the reaction Ti(CH3)Cp2* → Ti(CH3)(Cp)* + (Cp)* on Si/Ti-terminated Ti5Si3(0001) was studied in harmonic transition-state theory on optB88-vdW//rev-vdW-DF2 (remark: the same calculation in rev-vdW-DF2 missed its lab check on barriers; the program warned about an electronic state; an adsorbate's ring lies on the surface, and has nearly left its metal; an earlier saddle may be higher), where its log10 of the forward rate coefficient in s⁻¹ at 200 °C equals 4.9, its log10 of the forward rate coefficient in s⁻¹ at 300 °C equals 6.2 and its log10 of the forward rate coefficient in s⁻¹ at 400 °C equals 7.2. Within rev-vdW-DF2, the reaction Rh(acac)3* → Rh(acac)2* + acac* on Rh(211) precovered with 1.1 acac per nm² (1.78 nm² cell, acac: acetylacetonate) (remark: this method missed its lab check on clean surfaces' barriers; DFT didn't follow the whole path; the clean surface's value is doubtful) is found to have a transition-state energy relative to that on the clean surface, both referenced to the gas phase of 0.50 eV.